DFT results

Ba on a CdSe (0001) substrate was studied in DFT-r2SCAN, where its γ_int equals -3.88 J/m^2.
ZrW2 on a GaN (0001) substrate was studied in DFT-r2SCAN, where its γ_int equals -1.83 J/m^2.
Within DFT-r2SCAN, Y3Ge5 on a Ga2AsSb (001) substrate is found to have a γ_int of -0.06 J/m^2.
Within DFT-r2SCAN, ScSi on a CdZnTe2 (001) substrate is found to have a γ_int of 0.14 J/m^2.
Within DFT-r2SCAN, Er3Si5 on a Ge (111) substrate is found to have a γ_int of -0.10 J/m^2.
Within DFT-r2SCAN, Ca5Au2 on Si(001) is found to have a γ_int of -0.05 J/m^2.
Ru2B3 on a Si (111) substrate was studied in DFT-r2SCAN, where its γ_int equals 0.89 J/m^2.
Within DFT-r2SCAN, LaIr2 on an AlN (0001) substrate is found to have a γ_int of 1.82 J/m^2.
Ta3Sb on a 4H-SiC (000-1) substrate was studied in DFT-r2SCAN, where its γ_int equals 1.90 J/m^2.
TiGe2 on a CdSe (0001) substrate was studied in DFT-r2SCAN, where its γ_int equals 0.53 J/m^2.
Within DFT-r2SCAN, V2C on a ZnS (001) substrate is found to have a γ_int of 1.13 J/m^2.
Pd2Ga on AlN(0001) was studied in DFT-r2SCAN, where its γ_int equals 2.14 J/m^2.